First-principles data

α-cristobalite SiO2(101) slab terminated by 4.9 single Si–OH groups per nm² of surface, etch step (*O)2(*S)SiF + H(g) → (*O)2SiHF + *S• (H• breaking the Si-S back bond, from the Si side; S in place of one of the site's O neighbours), in-plane cell area of 1.63 nm² / r2SCAN+rVV10 / E_HOMO − E_vac of the slab before reaction: -7.26 eV / slab conduction band minimum (CBM) including surface states, relative to vacuum, before reaction: -1.59 eV / μ⊥(TS) − μ⊥(initial surface) per cell, positive toward the vacuum: 0.03 e Å